[r²SCAN with HSE06 band edges] Mg2Y on a 3C-SiC (001) substrate (remark: this method failed its lab check): electron barrier = 0.18 eV, hole barrier = 2.05 eV
[r²SCAN+rVV10 with HSE06 band edges] P6/mmm HfB2(10-11) on R-3m B6As(10-11) (remark: this method failed a lab check: a barrier's change between two metals on one substrate): electron barrier = 1.66 eV, hole barrier = 1.73 eV